First-principles data

RuTi2SrSb in P4/nmm, No. 129 / DFT-r2SCAN / shear modulus 40 GPa / Young's modulus 100 GPa